Calculated properties

single zirconium atom on the (0001) face of ruthenium | r²SCAN+rVV10 (remark: the program warned about an electronic state) | relative energy of the hcp site with respect to the fcc site: -0.372 eV